Computed values

Calculations on interstitial H in amorphous In-Ga-Zn oxide (In:Ga:Zn = 3:2:1) (mean over sites) with r2SCAN meta-GGA (remark: a learned potential made the glass; not checked against measurements; leaves out levels buried in the valence band, so may be too shallow; some of its traps are shallow in r2SCAN, and may ionise in a larger cell) yield a filled Kohn-Sham defect level relative to the conduction band minimum (charge -1, as a hydroxyl beside two trapped electrons) of -0.19 eV.
Calculations on interstitial C in α-Al2O3 (R-3c) (charge +1, spin 1/2, about C1 symmetry, nucleus: Al with 5 O at 1.80 to 2.06 Å and 1 C at 1.86 Å, 1.86 Å from the atom with the most spin) with HSE06 hybrid DFT (remark: this charge is never the stable one) yield a quadrupole coupling eQVzz/h of ²⁷Al of -19.4 MHz, a field-gradient asymmetry η of 0.39, a net spin on the atom (in its Voronoi cell) of 0.007 electrons, a net s spin on the atom (in its PAW sphere) of -0.003 electrons, a net p spin on the atom (in its PAW sphere) of -0.002 electrons and a net d spin on the atom (in its PAW sphere) of 0.004 electrons.
With transition-state theory on RPBE//r2SCAN+rVV10, we obtain for the reaction O-Hf(C5H5)(NMe2)2* + O3 → O-Hf(C5H5)(NMe2)(NMeCH2-OOOH)* (oxidant's insertion; following O-H* + HfCp(NMe2)3 → O-Hf(C5H5)(NMe2)2* + HNMe2; the grafted Hf is bonded to one O of the surface) on α-cristobalite SiO2(101) with 4.9 single silanols per nm² (1.63 nm² cell) (remark: not checked against measurements; a barrierless path may exist; a higher saddle may lie on the way; a lower path may exist; one determinant describes ozone poorly) a log10 of the rate of crossing the barrier in s⁻¹ (from the gas at 1 Torr, per free site, 200 °C) of 4.0, a log10 of the rate of crossing the barrier in s⁻¹ (from the gas at 1 Torr, per free site, 300 °C) of 3.5 and a log10 of the rate of crossing the barrier in s⁻¹ (from the gas at 1 Torr, per free site, 400 °C) of 3.1.
With r2SCAN meta-GGA, we obtain for a H_i center in cubic BAs a distance from the H atom to its nearest neighbour, B (charge +1) of 1.24 Å and a distance from the H atom to its nearest neighbour, B (charge -1) of 1.22 Å.
Calculations on the initial uptake of methylsilane with no inhibitor on Si0.5Ge0.5(100)-(2×1), with one Cl on each dimer atom versus amorphous SiO2 with 4.1 OH per nm² (precursor at 10 Pa) with transition-state theory on ωB97M-V//r2SCAN+rVV10 (no better than guessing on published processes) (remark: r2SCAN+rVV10 missed its lab check on sticking probabilities; first steps on ideal surfaces, not a film's selectivity; one patch of a glass that a learned potential made; the limits are for a further step that takes 1 s or no time; the slab has a lower form; this approach missed its lab check on selectivity) yield a lower limit of log10 of the uptake rate on Cl-terminated SiGe over that on SiO2 (400 °C) of -6.4, a lower limit of log10 of the uptake rate on Cl-terminated SiGe over that on SiO2 (500 °C) of -7.2, a lower limit of log10 of the uptake rate on Cl-terminated SiGe over that on SiO2 (600 °C) of -7.9, a upper limit of log10 of the uptake rate on Cl-terminated SiGe over that on SiO2 (400 °C) of 1.6, a upper limit of log10 of the uptake rate on Cl-terminated SiGe over that on SiO2 (500 °C) of 1.5 and a upper limit of log10 of the uptake rate on Cl-terminated SiGe over that on SiO2 (600 °C) of 1.4.
With HSE06 on r2SCAN geometries, we obtain for a Ga atom (bonded to 4 O; 2.99 Å from the defect) at an O vacancy holding one H (charge +1; as H on metal; the missing O was bonded to 3 In and 1 Zn; nearest metals Zn at 2.1 Å, In at 2.1 Å, In at 2.6 Å, In at 2.8 Å and Ga at 3.0 Å) in glassy InGaZnO4 (remark: such values missed their lab check; a learned potential made the glass; the structure isn't a minimum in HSE06) a quadrupole coupling C_Q of ⁷¹Ga of -16.7 MHz.
Calculations on the 180° domain wall on (11-20) in wurtzite BN (the armchair inversion boundary, at +2% biaxial strain across the polar axis) with r2SCAN+rVV10 (remark: not checked against measurements) yield a wall energy of 870.3 mJ/m², a barrier for the whole wall to move one step of 943.6 mJ/m², a field that removes the barrier for the whole wall to move at 0 K of 68 MV/cm and a change in polarization across the wall of 414.2 μC/cm².
Calculations on (cyclopentadienyl)trimethoxohafnium adsorbed on amorphous TiO2 with 4.1 OH/nm² (in-plane cell area 1.46 nm²) with optB88-vdW//r2SCAN+rVV10 (remark: not checked against measurements; one patch of a glass that a learned potential made) yield a molecular adsorption energy (negative if bound) of -2.23 eV.